First-principles data

With r2SCAN with half a core hole, we obtain for an O atom (neighbours In at 2.05 Å (which has 5 O), In at 2.13 Å (4 O), In at 2.19 Å (5 O); 3.24 Å from the defect) at an O vacancy (charge 0; the missing O was bonded to 3 In and 1 Zn; nearest metals In at 2.0 Å, In at 2.1 Å, In at 2.5 Å, Zn at 2.8 Å and In at 3.0 Å) in a-In-Zn-O (cation ratio In:Zn = 2:1) (broadening = 1 eV, energy calibrated to expt. ZnO peak) (remark: such values missed their lab check; a learned potential made the glass; it may ionize in a larger cell) an onset of the O K-edge absorption (where the cross-section reaches 0.25 Mb) of 530.09 eV, a centroid of the O K-edge absorption (over 528 to 548 eV) of 538.04 eV, a peak energy of the O K-edge absorption (1st of 2 peaks) of 532.5 eV and a peak energy of the O K-edge absorption (2nd of 2 peaks) of 535.0 eV.